DFT results

Formula & System & Method & Remark & Work function of the bare surface [eV] \\
\hline
bare Mo(110) & ordered monolayer of the carboxylic acid C12H24O2 (R-COOH → RCOO* + ½ H2, R = undecyl), 3.58 molecules per nm², 1 per cell & rev-vdW-DF2 & not checked against measurements & 4.86 \\
clean Au(111) & ordered monolayer of the thiol C7H8S (R-SH → RS* + ½ H2, R = benzyl), 4.58 molecules per square nanometre, with 2 in the computational cell & BEEF-vdW on rev-vdW-DF2 geometries & not checked against measurements; without the herringbone reconstruction & 5.38 \\
clean Ag(111) & ordered monolayer of the thiol C18H38S (R-SH → RS* + ½ H2, R = octadecyl), 5.56 molecules per square nanometre, with 2 in the computational cell & BEEF-vdW on rev-vdW-DF2 geometries & not checked against measurements & 4.65 \\
bare Cu(111) & ordered monolayer of the phosphonic acid C6H6F9O3P (R-PO(OH)2 → RPO3H* + ½ H2, R = 1H,1H,2H,2H-perfluorohexyl), 3.04 molecules per nm², 1 per cell & optB88-vdW on rev-vdW-DF2 geometries & not checked against measurements; noisy by about 0.05 eV & 5.07 \\
clean W(110) & ordered monolayer of the phosphonic acid C18H39O3P (R-PO(OH)2 → RPO3* + H2, R = octadecyl), 4.72 molecules per square nanometre, with 1 in the computational cell & optB88-vdW on rev-vdW-DF2 geometries & not checked against measurements; noisy by about 0.05 eV & 5.07 \\
clean Co(0001) & ordered monolayer of the carboxylic acid C9H18O2 (R-COOH → RCOO* + ½ H2, R = octyl), 4.76 molecules per square nanometre, with 1 in the computational cell & optB88-vdW on rev-vdW-DF2 geometries & not checked against measurements; noisy by about 0.05 eV & 5.23 \\
pristine (100) face of TiN & ordered monolayer of the carboxylic acid C13H26O2 (R-COOH → RCOO* + ½ H2, R = dodecyl), 3.2 molecules per square nanometre, with 2 in the computational cell & optB88-vdW on rev-vdW-DF2 geometries & not checked against measurements; noisy by about 0.05 eV & 3.19 \\
clean Ta(110) & ordered monolayer of the carboxylic acid C19H38O2 (R-COOH → RCOO* + ½ H2, R = octadecyl), 4.35 molecules per square nanometre, with 1 in the computational cell & rev-vdW-DF2 & not checked against measurements & 5.04 \\
clean Ir(111) & ordered monolayer of the thiol C18H38S (R-SH → RS* + ½ H2, R = octadecyl), 4.49 molecules per square nanometre, with 2 in the computational cell & r2SCAN+rVV10 on rev-vdW-DF2 geometries & not checked against measurements & 5.64 \\
bare Ru(0001) & ordered monolayer of the thiol C6H6S (R-SH → RS* + ½ H2, R = phenyl), 4.54 molecules per nm², 2 per cell & optB88-vdW on rev-vdW-DF2 geometries & not checked against measurements; noisy by about 0.05 eV & 5.32 \\